YLuTa2O8 (yttrium lutetium tantalum oxide) (P2, no. 3)
functional: vdW-DF2
remark: doubtful: it includes the strain energy of another functional's geometry
excess enthalpy over a mechanical mixture of P2/c YTaO4 and P2/c LuTaO4: 3.104 meV atom⁻¹